r2SCAN+rVV10//rev-vdW-DF2 predicts that the elementary step SiBr(CH3)3* + * → SiBr(CH3)2* + CH3* on Mo(110) (remark: the same calculation in rev-vdW-DF2 missed its lab check; the path may rise further; only an estimate, as no saddle converged; further bonds break past the saddle; the top lies below the separated reactants or products) has a reaction barrier measured from the adsorbed reactant of 0.30 eV and a transition-state energy relative to the gas-phase reactant of -0.64 eV.
RPBE//rev-vdW-DF2 predicts that the reaction cyclo[CH(SiH2)CHCHCHCH]* → (Cp)* + SiH2* on Ni/Si-terminated NiSi(010) (axes b < a < c) has a reaction barrier measured from the adsorbed reactant of 0.62 eV.
rev-vdW-DF2 predicts that the elementary step Si(CH3)2* + * → SiCH3* + CH3* on Ir(111) (remark: this method missed its lab check) has a reaction barrier measured from the adsorbed reactant of 0.21 eV.
RPBE//rev-vdW-DF2 predicts that the surface reaction CH3N_ads → CH2N_ads + H_ads on single-crystal Rh(111) has a reaction barrier measured from the adsorbed reactant of 1.09 eV.